Computed values

Crystal & Space group & System & Method & Average outward movement of the atoms coordinating the defect site [Å] & Largest displacement of a host atom [Å] \\
\hline
KNaMg2P2 & P4mm & neutral P vacancy (site 1 of 2), 24-atom cell & r2SCAN & -0.059 & 0.297 \\
Ga5Al3N4P4 & Pm & neutral P vacancy (site 4 of 4), 32-atom cell & r2SCAN & -0.077 & 0.559 \\